Computed values

Ta2N (space group P-3m1) by RPBE on rescaled r²SCAN geometries (remark: not checked against measurements) → bulk ballistic G/A along [1-100] (T = 300 K) 0.682 ×10¹⁵ S/m²